Computed values

- ordered Hf0.75Zr0.25O2 (Pmm2, no. 25), +1.6% equibiaxial strain in (100), other strain components zero: PBEsol (remark: doubtful) hole conductivity effective mass (directional harmonic mean) 1.211 m0
- YIn4N5 (I4/m), -1.5% biaxial strain in the (001) plane: mBJ hole conductivity effective mass (directional harmonic mean) 0.800 m0
- Mg2CdZnS4 (R-3m): PBE (remark: doubtful) hole conductivity effective mass (directional harmonic mean) 1.074 m0
- ZrP2S6 (Fdd2, no. 43), under biaxial strain of +2.4% in the (100) plane: PBEsol hole conductivity effective mass (directional harmonic mean) 1.444 m0, total energy per atom referenced to zero strain 3.506 meV/atom, mean biaxial stress (tension positive) 0.907 GPa
- Cd7S6Se (R3m), -1.5% biaxial strain in the (0001) plane, other dimensions held: PBE hole conductivity effective mass (directional harmonic mean) 0.372 m0, total energy per atom referenced to zero strain 5.461 meV/atom, mean biaxial stress (tension positive) -1.935 GPa
- CuZn2GaS4 (I-42m): PBE+rVV10L hole conductivity effective mass (directional harmonic mean) 0.426 m0
- SiO2 (Fd-3m, no. 227), at 3 gigapascals: rev-vdW-DF2 (remark: doubtful) hole conductivity effective mass (directional harmonic mean) 1.513 m0
- CsKMgSe2 (P-4m2), on the lattice of CsKMgTe2: r²SCAN (remark: doubtful) hole conductivity effective mass (directional harmonic mean) 2.062 m0
- SbSeI (Pnma, no. 62), uniaxially strained by +1% along [100]: PBE+D3(BJ) (remark: doubtful) hole conductivity effective mass (directional harmonic mean) 0.619 m0
- ordered MgS0.2Te0.8 (R3m, no. 160): PBEsol hole conductivity effective mass (directional harmonic mean) 0.492 m0
- MgGe2ZrO5 (P3m1, no. 156), +1.5% equibiaxial strain in (0001), other strain components zero: rVV10 hole conductivity effective mass (directional harmonic mean) 4.470 m0, total energy per atom referenced to zero strain 5.489 meV/atom, mean biaxial stress (tension positive) 3.686 GPa
- ordered Ge0.5Si0.5O2 (C2, no. 5), +1.6% equibiaxial strain in (001), other strain components zero: PBE (remark: doubtful) hole conductivity effective mass (directional harmonic mean) 3.328 m0
- TiHfPb2O6 (I4mm, no. 107), under biaxial strain of +1% in the (100) plane: PBEsol hole conductivity effective mass (directional harmonic mean) 0.502 m0, total energy per atom referenced to zero strain 1.671 meV/atom, mean biaxial stress (tension positive) 2.295 GPa
- Ga2AlPAs2 (I-4m2): r²SCAN hole conductivity effective mass (directional harmonic mean) 0.204 m0
- ordered MoS0.25Se1.75 (Cm, no. 8), +2.4% equibiaxial strain in (100), other strain components zero: LDA hole conductivity effective mass (directional harmonic mean) 0.757 m0
- HfZrNi2Sn2 (R3m): LDA hole conductivity effective mass (directional harmonic mean) 0.589 m0